DFT results

Fr2NbSeBr5 (space group I4mm) by r²SCAN+SOC → conduction-band effective mass 1.83 m0